| Formula | Symmetry | System | Functional | Remark | Result |
|---|---|---|---|---|---|
| WIr5Al4 | P4/mmm | - | DFT-PBEsol | - | DOS within ~0.2 eV of EF 0.292 states/eV per atom |
| FePt4Ni4 | #139 | (110) surface plane, 11.1 Å film | r2SCAN+rVV10 | - | DOS within ~0.2 eV of EF 0.786 states/eV per atom; spin polarization near the Fermi level -59.40 %; largest local spin magnetic moment μ_spin 3.340 Bohr magnetons |
| Sr2PtAl | #160 | (11-20) surface plane, 6.5 Å film | DFT-PBEsol | - | DOS within ~0.2 eV of EF 0.834 states/eV per atom |
| Pt4Cu3Sn | #139 | (100) surface plane, 4.0 Å film | DFT-PBEsol | - | DOS within ~0.2 eV of EF 0.602 states/eV per atom |
| SrPdP | #194 | - | r2SCAN+SOC | - | DOS within ~0.2 eV of EF 0.533 states/eV per atom |
| NdCuSi | #194 | (11-20) surface plane, 4.1 Å film | DFT-PBEsol | - | DOS within ~0.2 eV of EF 2.258 states/eV per atom; spin polarization near the Fermi level 79.62 %; largest local spin magnetic moment μ_spin 3.047 Bohr magnetons |
| CaAg2In | Fm-3m | (110) surface, 7.3 Å film | DFT-r2SCAN | doubtful | DOS within ~0.2 eV of EF 0.409 states/eV per atom |
| IrPd2Sn4 | - | (10-11) film, about 11 Å thick (on the ordered crystal's own axes), with Pb for the outermost Sn | DFT-PBEsol | - | DOS within ~0.2 eV of EF 0.486 states/eV per atom |
| HfPd4Zn5 | #123 | (110) surface plane, 6.5 Å film | DFT-r2SCAN | doubtful | DOS within ~0.2 eV of EF 0.383 states/eV per atom |
| ZrVSb | I4/mmm | (001) surface, 14.3 Å film | r2SCAN+D3(BJ)-ATM | - | DOS within ~0.2 eV of EF 0.716 states/eV per atom |
| SrZn2 | - | (10-11)-oriented slab, about 14 Å thick, with Ca for the outermost Sr | DFT-r2SCAN | - | DOS within ~0.2 eV of EF 0.683 states/eV per atom |
| Mg2Sc3Pd4 | - | (0001)-oriented slab, about 9 Å thick (on the ordered crystal's own axes), with Y for the outermost Sc | DFT-PBEsol | - | DOS within ~0.2 eV of EF 0.711 states/eV per atom |